harmonic transition-state theory on optB88-vdW//rev-vdW-DF2 gives Si2H6* dissociation into SiH3SiH2* + H* on the Ir(111) surface at an acac coverage of 3.1 nm⁻² (1.61 nm² cell, acac: acetylacetonate) (remark: the same calculation in rev-vdW-DF2 missed its lab check on clean surfaces' barriers; the layer rearranges into a lower form than its reference; the layer rearranges into a higher form than its reference, and a lower one may exist; the layer has a lower arrangement that the search missed; the barrier may be too high, as the path starts above the reactants' lowest state; the search may have missed a lower arrangement of the layer; the saddle is mainly another motion than the bond's breaking) a log₁₀(k_−1/s⁻¹), reverse step, per site with θ = 1 for each reacting adsorbate, T = 300 °C of -1.9.
B2GP-PLYP-D3(BJ)//ωB97X-D3(BJ) gives the gas-phase dissociative ionization e⁻ + BF3(OMe2) → BF2(OMe2)⁺ + F + 2 e⁻ (remark: not checked against measurements) a thermodynamic threshold energy at 0 K of 12.25 eV.